{"compound": "Ti3HfC3Si", "space_group": "R3m, rhombohedral", "system": "under uniaxial strain of +0.5% in the [0001] direction", "method": "DFT-HSE06", "V/N [A^3/atom]": 12}
{"compound": "InFeMn2N", "space_group": "P4/mmm, tetragonal", "method": "SCAN", "remark": "doubtful: it relaxed to a cell whose proportions differ from the given one's by over 8%", "V/N [A^3/atom]": 13}